{"formula": "O on N's site in a stack of amorphous Al2O3 between TiN(001) electrodes", "case": "in the electrode's outer plane at interface 1, at a site bonded to 1 Al + 5 Ti, 8.6×10¹³ per cm²", "xc": "GGA-PBEsol", "remark": "one site in one model; includes a wider rearrangement of the stack; not checked against measurements", "E_form (EF = electrode Fermi level, μ referenced to molecular O2 and N2) [eV]": -1.72}
{"formula": "non-crystalline Si3N4 with 4.3 surface NH2 and 4.3 surface NH per square nanometer", "case": "reaction N-H* + MoO2Cl2 → N-MoO2Cl* + HCl at a full inhibitor layer of HCOOH (bound by HCOOH + NH2* → CHO2* + NH3; 4.3 per nm²), 1.16 nm² supercell, gas pressure 10 Pa", "xc": "transition-state theory on HSE06-D3(BJ)//r²SCAN+rVV10", "remark": "not checked against measurements; an unconfirmed saddle; its edge-sharing tetrahedra may be unusually reactive; one patch of a glass that a learned potential made; the slab has a lower form; with estimated vibrations", "base-10 logarithm of the unimolecular rate constant from the adsorbed state in s⁻¹ at 400 °C": 4.5}
{"formula": "amorphous phase of In-Ga-Zn-O with 1:3:2 cation stoichiometry", "case": "Zn atom (bonded to 4 O at 1.92 to 2.06 Å), pristine structure from quench run 4", "xc": "LAK on r²SCAN geometries", "remark": "such values missed their lab check; a learned potential made the glass", "⁶⁷Zn NMR quadrupolar coupling parameter C_Q [MHz]": 11.0}
{"formula": "otherwise H-covered Si(001)-2×1, calculated in a cell of four dimers", "case": "reaction Cl* + H* → HCl(g) (recombinative desorption) at the two atoms of one dimer (Si-Cl and Si-H), slab model with a 1.18 nm² lateral cell", "xc": "HSE06-D3(BJ)//r²SCAN+rVV10 with a CCSD(T) cluster correction", "remark": "r2SCAN+rVV10 missed its lab check on barriers; no saddle was found", "activation energy barrier (Ea) [eV]": 2.99}
{"formula": "hydroxylated ZrO2(-111) in the monoclinic phase, with 4.5 bridging OH/nm²", "case": "MoO2Cl2 adsorbed on a full inhibitor layer of aniline (bound by aniline + OH* → C6H6N* + H2O; 2.3 per nm²), 1.33 nm² of surface per supercell", "xc": "transition-state theory on HSE06-D3(BJ)//r²SCAN+rVV10", "remark": "not checked against measurements; with estimated vibrations", "Ea(molecular desorption, 400 °C) in the Arrhenius rate law [eV]": 2.24, "log10 of the molecular desorption rate constant in s⁻¹ at 250 °C": -2.9, "log10 of the molecular desorption rate constant in s⁻¹ at 400 °C": 1.9, "log10 of the molecular desorption rate constant in s⁻¹ at 550 °C": 5.0}
{"formula": "c-BN", "case": "interstitial Si (Si_i), chemical potentials referenced to the elemental phases", "xc": "HSE", "remark": "a lower state may be missing; not checked against measurements", "formation energy at the VBM for charge state +4 [eV]": 5.77}
{"formula": "zinc-blende GaAs", "sg": "F-43m", "case": "Sn on Ga's site next to interstitial H, charge 0, C3v symmetry, local vibrational mode: the highest of 2, mainly a stretch of Sn-H", "xc": "r²SCAN", "H→D isotope shift of the defect's harmonic vibrational frequency [1/cm]": -422.1, "ν(H)/ν(D) (harmonic, H → D at the defect)": 1.410}
{"formula": "bare Cu(111)", "case": "reaction MeSO3H → CH3O3S* + H* (by C-H scission; MeSO3H = methanesulfonic acid), 0.88 nm² cell", "xc": "optB88-vdW//r²SCAN+rVV10", "remark": "r2SCAN+rVV10 missed its lab check on barriers", "ΔE‡ (from the adsorbed state) [eV]": 1.62, "transition-state energy referenced to the reactants at infinite separation [eV]": 1.03}
{"formula": "decomposition of adsorbed Al(CH3)F to adsorbed AlF and adsorbed CH3 on the Rh(111) surface", "xc": "r²SCAN+rVV10//rev-vdW-DF2", "remark": "this method puts whole depositions too far uphill; the slab's lower magnetic state isn't used", "energy of reaction with all species adsorbed separately [eV]": -0.21}
{"formula": "O-site N in amorphous In-Zn mixed oxide ([In]:[Zn] = 1:3)", "case": "on a fourfold-coordinated O site with Zn (1.95, 2.00, 2.03 Å) and In (2.05 Å) neighbors in the pristine host", "xc": "HSE06 (relaxed in HSE06)", "remark": "a learned potential made the glass; not checked against measurements, and a related check on crystals missed; the RPA puts such levels lower in energy; one site in one model", "E_CBM - E(+1/-1) [eV]": 0.76}
{"formula": "hydroxylated alpha-Al2O3 (0001) surface with 15.3 bridging OH groups per square nanometre", "case": "reaction O-SiMe3* + TiCl4 → O-TiCl3* + SiMe3Cl (inhibitor's displacement; following O-H* + SiMe3(NMe2) → O-SiMe3* + HNMe2; the grafted Si is bonded to one O of the surface), slab model with a 1.37 nm² lateral cell", "xc": "RPBE//r²SCAN+rVV10", "remark": "not checked against measurements; other bonds change too", "transition-state energy relative to the adsorbed state [eV]": 0.36, "apparent barrier referenced to separated reactants [eV]": 0.65, "reverse activation energy from the adsorbed products [eV]": 1.09, "overall energy barrier including desorption (largest rise from any state to a later one) [eV]": 0.65}
{"formula": "SiCl4 adsorbed on Si-terminated Mo5Si3(110)", "xc": "rev-vdW-DF2", "ΔZPE of adsorption [eV]": 0.02, "total net Bader charge summed over the adsorbate atoms [e]": -0.05, "Δφ on adsorption at 1.01 nm² per adsorbate [eV]": -0.12, "maximum harmonic vibrational wavenumber of the adsorbate [1/cm]": 595}
{"formula": "zirconium boride ZrB2", "sg": "P6/mmm", "case": "AlB2 prototype, fully relaxed shear in the (10-10)[0001] slip system", "xc": "RPBE", "remark": "past the peak, where the crystal may have given way", "Cauchy shear stress at 28.4% shear strain [GPa]": 26.6}
{"formula": "wet-etch step in which aqueous F⁻ breaks the Ge-O bond of the GeO2 cluster model Ge(OH)3-OGe(OH)3", "case": "associative pathway, 3 additional explicit waters, etchant concentration 1 mol/L", "xc": "PBE0-D3(BJ)/SMD//B3LYP-D4", "remark": "this method missed its lab check", "ΔG(separated reactants → reactant complex) at 25 °C [kJ/mol]": -5.2, "first transition-state free energy referenced to the reactants at infinite separation (germanium–fluorine bond formation, 25 °C) [kJ/mol]": 18.4, "free energy ΔG of the reaction intermediate referenced to infinitely separated reactants (adduct, 25 °C) [kJ/mol]": -6.2, "ΔG(isolated reactants → transition state 2) for cleavage of the Ge–O bond at 25 °C [kJ/mol]": 47.2, "Gibbs energy ΔG of the post-reactive complex relative to the reactants at infinite separation (25 °C) [kJ/mol]": 1.6}
{"formula": "hafnium oxide HfO2", "sg": "P2_1/c", "case": "baddeleyite, a < b < c, β = 100°, compressive load ∥ [001], other σij = 0", "xc": "r²SCAN", "remark": "the structure may change to another form before the highest stress; past the first instability in r2SCAN", "compressive true stress σ_true at 26% compressive strain [GPa]": 89.6, "compressive true stress σ_true at 27% compressive strain [GPa]": 88.0, "compressive true stress σ_true at 28% compressive strain [GPa]": 88.3, "compressive true stress σ_true at 30% compressive strain [GPa]": 97.0}
{"formula": "TaN(001)/a-HfO2/TaN(001) stack", "case": "Ta atom (bonded to 6 N at 2.21 to 2.29 Å and 1 Ta at 2.75 Å; 2.2 Å into the electrode from the electrode's outer plane) in a stack", "xc": "PBEsol ΔSCF on r²SCAN geometries", "remark": "atoms' shifts narrowly missed their lab check; one small model of the interface", "Fermi-referenced Ta 4f binding energy of the solid minus the vacuum-referenced value for TaF5 gas [eV]": -11.66, "Ta 4f core-level shift (CLS) with respect to the mean line inside the electrode [eV]": -0.33, "initial-state component of the tantalum 4f chemical shift from the mean peak position inside the electrode [eV]": -0.34, "final-state component of the Ta 4f CLS (vs. mean line in the electrode interior) [eV]": 0.01}